Calculated properties

We ran r²SCAN+rVV10 on rev-vdW-DF2 geometries on an ordered monolayer of the carboxylic acid C9H18O2 (R-COOH → RCOO* + ½ H2, R = octyl) on bare Ni(111) surface (3.85 molecules per nm², 1 per cell) (remark: not checked against measurements; uncertain by about 0.2 μB) and found that its coating-induced spin moment change of the ferromagnetic slab is 0.2 μB per molecule.
When an ordered monolayer of the phosphonic acid C12H24F3O3P (R-PO(OH)2 → RPO3H* + ½ H2, R = 12,12,12-trifluorododecyl) on bare Co(0001) surface (3.81 molecules per nm², 1 per cell) is calculated with optB88-vdW on rev-vdW-DF2 geometries (remark: not checked against measurements; uncertain by about 0.2 μB), the coating-induced spin moment change of the ferromagnetic slab is 0.0 μB per molecule.